At the DFT-PBEsol level, Pt diffusion along the Cu(111)/β-Si3N4(0001) coincidence interface (matched at 9:1 surface cells, rotated by 0°, Si3N4 strained by -0.3% and -0.3%) (remark: the same calculation in r2SCAN missed its lab check; an idealized interface) shows an activation energy for migration of the Pt–vacancy pair on Cu sites along [-101] of 1.33 eV and an activation energy for migration of the Pt–vacancy pair on Cu sites along [1-21] of 1.33 eV.